{"compound": "AgCu3Ni2Sn2", "space_group": "Pm", "system": "(001) biaxial strain, ε = +1%", "method": "GGA-PBE", "electronic DOS in a window of about ±0.2 eV centered on the Fermi energy [states/eV per atom]": 0.433}